formula, symmetry, functional, maximum atom-resolved spin moment [Bohr magnetons]
Li2Co2Ta2O9, P-3c1, PBE+U, 0.000